excess carbon atom in a-Ru80P20, single cell, lowest-energy configuration, local environment Ru (2.00, 2.01, 2.02, 2.08, 2.10, 2.24 Å), no ZPE
functional: RPBE on rescaled r2SCAN geometries
remark: not checked against measurements; a learned potential made the glass
solution energy per solute atom at the energetically preferred site, with respect to diamond: 0.46 eV

cuprite (red copper oxide), N_O–V_O pair, charge 0, Cs but nearly C2v symmetry, local vibrational mode: the 2nd highest of 3
functional: RPBE at r2SCAN's lattice
remark: its lab check passed, but had no case like this
harmonic wavenumber ν̃: 700 cm⁻¹

zinc blende GeSi, Sr_Si, host modeled as ordered, neutral charge state, relaxed off-site geometry similar to Sr_i + neighboring vacancy
functional: HSE06 (partly with r2SCAN force constants) + T-matrix and Boltzmann transport
remark: the same calculation in r2SCAN missed its lab check; rough, as it's largely extrapolated to long waves; rough, as its electronic state depends on the k-points; the real, disordered material conducts heat much less well; rough, as an atom is too loosely held to be harmonic
lattice part of the thermal conductivity at 300 K with 1 × 10²¹ defects per cm³: 8.12 W/m·K

2H-MoS2 (P63/mmc), N on S's site, net spin 1 μB at charge 0 and 0 μB at charge -1
functional: HISS
remark: such values missed their lab check
vertical luminescence energy for conduction-band electron capture, initial defect charge 0: 1.02 eV
vertical photoionisation energy for electron release from charge state -1: 1.10 eV
vertical PL energy, valence band hole captured by the defect at q = -1: 0.23 eV
vertical optical ionization energy, hole to the valence band, initial charge state 0: 0.31 eV

hafnium zirconate (P21), Sr_Zr, alloy with an ordered atomic arrangement
functional: r2SCAN with HSE06 band edges
lowest stable charge state q: -2 e

amorphous GaZnO_x (Ga/Zn = 1/5), O atom (bonded to 4 Zn; 3.55 Å from the defect) at interstitial H (charge +1; as a hydroxyl; nearest metals Zn at 2.5 Å, Ga at 2.5 Å, Zn at 2.5 Å, Zn at 2.6 Å and Zn at 2.7 Å)
functional: LAK on r2SCAN geometries
remark: such values missed their lab check; a learned potential made the glass
nuclear quadrupole coupling constant C_Q of ¹⁷O: -1.92 MHz

amorphous oxide with a metal composition of In:Ga:Zn = 3:1:1, Zn atom (with a share of the trapped electrons; neighbours O at 1.94, 2.10 and 2.41 Å; nearest metal Ga at 2.43 Å; 2.78 Å from the defect) at interstitial H (charge -1; as a hydroxyl; nearest metals In at 2.6 Å, Zn at 2.8 Å, In at 2.8 Å, In at 2.9 Å and In at 3.0 Å)
functional: r2SCAN ΔSCF
remark: not checked against measurements; a learned potential made the glass; it may ionize in a larger cell; metals trap two of the electrons, and in HSE06 such forms are almost never as stable as charge +1; includes a lasting rearrangement of the glass; without the cell's charged background, about 0.2 eV higher per unit of positive charge
ΔBE(Zn 2p) relative to the Zn mean in the defect-free film: 0.01 eV

Ti5 cluster on Ag(111), most stable flat-lying geometry
functional: r2SCAN+rVV10
d_min(Ti-Ti) in the cluster: 2.44 Å
shortest distance to a surface Ag atom: 2.71 Å
net Bader charge of the cluster: 2.59 e
net Hirshfeld spin moment of the cluster: 0.2 Bohr magnetons
adhesion energy relative to the free cluster frozen in its supported geometry (positive = bound): 9.04 eV

monoclinic hafnium(IV) oxide, N_O–Nb_Hf pair, global-minimum configuration found for each charge state
functional: hybrid DFT (HSE06)
remark: the supercell may bias an open shell's anisotropy; not checked against measurements
lowest eigenvalue of the elastic dipole tensor in charge state -1, with the Fermi level at the VBM (positive for lattice expansion): -2.6 eV
P2 (principal elastic dipole components ordered P1 ≤ P2 ≤ P3, positive = expansive), q = -1, EF = E_VBM: -1.5 eV
largest principal value of the elastic dipole tensor in charge state -1 with the Fermi level at the VBM (positive for lattice expansion): 3.8 eV

CCHCH2CHC* + O* → CCHCHCHC* + OH* step on the (111) surface of Pt
functional: rev-vdW-DF2
transition-state C–H bond length for the bond being broken: 1.21 Å
forming H-O bond distance at the TS: 1.50 Å
abs(ν_imag) at the TS, rigid slab: 528 cm⁻¹
q_Bader(ads) at the TS: -0.76 e
zero-point energy correction to the forward activation energy: -0.12 eV

monoclinic zirconium(IV) oxide (P21/c), Ga_Zr, charge 0, spin 1/2, about C1 symmetry, nucleus: Zr with 7 O at 2.03 to 2.28 Å, 2.28 Å from the atom with the most spin
functional: DD-PBE0 on HSE06 geometries
remark: a lower, rearranged state exists
N↑ − N↓ in the atom's Voronoi cell: -0.011 electrons

shorted metal-ferroelectric-metal structure of Pca2_1 Hf0.5Zr0.5O2(001) with Ti-terminated TiN(111) as top and bottom electrodes, 8 cation planes thick, ordered alloy, rock-salt TiN strained to fit the film, abrupt single-domain model, polarization counted from cubic fluorite, with 1/2 O removed and 1/2 F added for each outermost cation at its top interface, polarized toward the top interface
functional: spin-polarized r2SCAN+rVV10 on geometries relaxed without spin
remark: not checked against measurements; the reference film became distorted at an interface; includes any change in the interface's reconstruction
energy change from the stoichiometric interface (relative to O2 and F2 at 0 K, uncorrected): 0.66 eV per O replaced

amorphous oxide with a metal composition of In:Ga:Zn = 3:1:2, Zn atom (bonded to 6 O; 3.48 Å from the defect) at an O vacancy holding one H (charge -1; as H on metal; the missing O was bonded to 1 In and 2 Zn; nearest metals Zn at 1.8 Å, In at 1.9 Å, Zn at 1.9 Å, In at 3.1 Å and Ga at 3.5 Å)
functional: LAK on r2SCAN geometries
remark: such values missed their lab check; a learned potential made the glass; it may ionize in a larger cell; metals trap two of the electrons, and in HSE06 such forms are almost never as stable as charge +1; the sign means little, as η is near 1
C_Q(⁶⁷Zn): -9.4 MHz

Al diffusion along the Σ13 (320)[001] symmetric tilt grain boundary in fcc Cu
functional: DFT (r2SCAN)
remark: this method missed its lab check
solute segregation energy from the preferred site in bulk copper (negative for binding): -0.20 eV

rutile TiO2 with 2 In_Ti and 2 H_i per 8-f.u. cell, most favorable arrangement found, cell and ions relaxed, space group Pm, axes referred to ideal rutile, a ≤ b
functional: DFT-LDA
remark: not checked against measurements
cell parameter a: 4.494 Å
unit-cell dimension b: 4.798 Å
unit-cell edge length c: 3.022 Å
V/Z: 32.55 Å³
max. cell-angle deviation from 90°: 2.6 degrees

the reaction HI* → H* + I* on Ru(0001) precovered with 1.3 dmbd per nm², 1.59 nm² cell, dmbd: 2,3-dimethylbutadiene
functional: r2SCAN+rVV10//rev-vdW-DF2
remark: the same calculation in rev-vdW-DF2 missed its lab check on clean surfaces' barriers; the clean surface's value is doubtful; the clean surface's cell may differ in width
ETS(covered) − ETS(clean), both relative to the gas phase: 0.24 eV